Calculated properties

Calculations on a surface N atom (bonded to 5 Ti, and to Zn of the adsorbate; level with the adsorbate-free surface's top heavy atom) beside intact adsorbed ZnMe2 on pristine TiN (100) facet (at a coverage of 0.86/nm²) with r2SCAN+rVV10 yield a shortest N–Ti bond length of 2.11 Å, a largest bond length d(N–Ti) of 2.18 Å and a r(N_surf–Zn_ads) of 2.07 Å.